Simulation summary

| Compound | Space group | Case | Functional | Remark | Result |
|---|---|---|---|---|---|
| scandium silicide Sc2Si3 | Fdd2 | - | r2SCAN | - | lattice constant a 9.028 Å; b 13.72 Å; cell parameter along the c axis 5.330 Å |
| Ni3Pb | Pm-3m | - | optPBE-vdW | doubtful: the average over energy may be far from the value at the Fermi level itself, and can even change the other way | N(E) within ~0.4 eV of EF 0.924 states/eV per atom |
| GdCuOSe | P4/nmm | - | TASK | - | magnetization M 1.75 Bohr magnetons per atom |
| As2PTe3 | Cm | - | rVV10 | - | excess enthalpy over a mechanical mixture of P-3m1 AsTe and P-3m1 PTe -1.663 meV per atom |
| La5YAg4 | P4/mmm | (101) surface, 11.0 Å film | r2SCAN | - | work function 3.33 eV |
| Mn3Fe4 | R3 | Ru substituting for Fe (site 2 of 2), 1 in 20 | r2SCAN | doubtful: the cells may differ in a second way, such as a distortion that only some of them made, so their differences needn't come from the stated change | ΔE_sub -4.96 eV |
| vanadium telluride V2Te | P4/nmm | Se-on-Te substitution (Se_Te), 1 in 8 | LDA | doubtful: it includes the strain energy of another functional's geometry | ΔE_sub -0.92 eV |
| AlBiTaNbO8 | P2 | - | TASK | doubtful | me* 1.83 m₀ |
| lanthanum platinum germanide La3Pt4Ge2 | C2/m | (010)-oriented surface, 4.3 Å film | PBEsol | - | mean NN distance 2.596 Å; slab thickness between the outermost nuclei 3.412 Å; shortest interatomic contact 2.496 Å |
| Cd2Zn2STe3 | Pm | - | PBEsol | - | calculated largest energy gap near the Fermi level 0.698 eV; calculated energy gap between occupied and unoccupied states 0.698 eV |
| NaLuSe2 | R-3m | (11-20) surface, 6.0 Å film | PBEsol | - | E_vac − E_VBM 4.52 eV |
| Ag2CuIn4 intermetallic | C2/m | (110)-oriented surface, 8.1 Å film | r²SCAN+SOC | - | work function 4.08 eV |
| tungsten ruthenium silicide WRu3Si2 | P4/mmm | Ge-on-Si substitution (GeSi), 12.5% Ge | BLYP | - | N(E) within ~0.4 eV of EF 0.451 states/eV per atom |
| Sc5Ni2Bi intermetallic | I4/mcm | neutral missing Bi atom (VBi), 32-atom cell, from the pure elements | PET-OMat-S (machine-learned potential) | doubtful: it relaxed to a cell whose proportions differ from the given one's by over 8% | formation enthalpy 2.70 eV |
| ordered La2S0.5Se2.5 | Immm | - | B1WC | - | calculated largest energy gap near the Fermi level 1.463 eV; calculated energy gap between occupied and unoccupied states 1.463 eV |
| lanthanum thallium telluride LaTl5Te4 | C2/m | - | PBEsol | - | ΔHf -0.52 eV/atom |
| Fe2Co3Pd3 intermetallic | P3m1 | (11-20)-oriented surface, 4.0 Å film | HISS | doubtful: it includes the strain energy of another functional's geometry | E_surf 1.69 J/m^2 |
| FeCoNi3 intermetallic | I4mm | (110)-oriented surface, 6.9 Å film | r²SCAN+rVV10 | - | N(E) within ~0.2 eV of EF 0.929 states/eV per atom; spin polarisation of the electronic states near the Fermi level -65.73 %; largest local spin magnetic moment μ_spin 3.240 Bohr magnetons |
| Y2PdGa | Fm-3m | - | rMS-RPBEl | - | N(E) within ~0.2 eV of EF 0.636 states/eV per atom; average vF 4.796 10⁵ m/s |
| AgCu7 intermetallic | P2/m | Li-on-Cu substitution (LiCu) (site 5 of 5), 1 in 28 | PBEsol | - | N(E) within ~0.4 eV of EF 0.293 states/eV per atom |
| RuIr3 intermetallic | Pm-3m | (111)-oriented surface, 6.6 Å film | TM | - | work function 5.24 eV |
| Cd5S3SeTe (010) | Imm2 | 4.3 Å film | LDA | doubtful: it includes the strain energy of another functional's geometry | E_surf 0.38 J/m^2 |
| YSc2Al6 | P6/mmm | (10-10) surface, 20.1 Å film | r2SCAN | - | N(E) within ~0.2 eV of EF 0.431 states/eV per atom |
| BaSr2Ca3 intermetallic | P4/mmm | Y-on-Sr substitution (YSr), 1 in 8 | MS1 | doubtful: it includes the strain energy of another functional's geometry | ΔE_sub 0.61 eV |